When CuCrTeO6 (space group P42nm) is calculated with DFT-r2SCAN, the magnetization is 0.13 T and the degree of spin polarisation at the Fermi energy is 100 %.